Computed values

La<sub>3</sub>Cu<sub>4</sub>Al<sub>2</sub> (C2/m, monoclinic) | r2SCAN | ε<sub>2</sub>^inter(0.5 eV): 77 | ε<sub>2</sub>^inter(0.75 eV): 69 | ε<sub>2</sub>^inter(1 eV): 46 | ε<sub>2</sub>^inter(1.25 eV): 34 | ε<sub>2</sub>^inter(1.5 eV): 27 | ε<sub>2</sub>^inter(2 eV): 16
YCuAu (P-6m2, hexagonal) | r2SCAN | ε<sub>2</sub>^inter(3 eV): 8.1 | ε<sub>2</sub>^inter(5 eV): 3.3